Computed values

aqueous [Pb(C5H7O2)(H2O)3]⁺ (roughly square pyramidal, singlet, ligand bound by 2 carbonyl O; ligand, in any protonation state: acetylacetonate) was studied in ωB97M-V/SMD//B3LYP-D4 with no outer waters, where its lowest Wiberg bond order from Pb to the ligand's carbonyl O equals 0.34, its highest Wiberg bond order from Pb to the ligand's carbonyl O equals 0.35, its lowest Pb–OH2 Wiberg bond index equals 0.13 and its Pb–H₂O Wiberg bond order (highest value) equals 0.20.